With HSE06 hybrid DFT, we obtain for As on Ge's site next to As on Ge's site in rutile GeO2 (P42/mnm) (charge +1, spin 1/2, about C2v symmetry, nucleus: Ge with 6 O at 1.85 to 1.92 Å, 2.87 Å from the atom with the most spin) (remark: this charge is never the stable one) a nuclear quadrupole coupling constant C<sub>Q</sub> of ⁷³Ge of 18.0 MHz, a quadrupolar asymmetry parameter η<sub>Q</sub> of 0.83, a N↑ − N↓ in the atom's Voronoi cell of 0.007 electrons, a local s-channel spin population (PAW-sphere projection) of 0.006 electrons, a p-orbital spin population in the atom's PAW sphere of -0.001 electrons and an integrated d spin density inside the atomic PAW sphere of 0.001 electrons.